| compound | symmetry | functional | bulk modulus [GPa] |
|---|---|---|---|
| NbCoB3 | Cmcm | DFT (PBEsol) | 307 |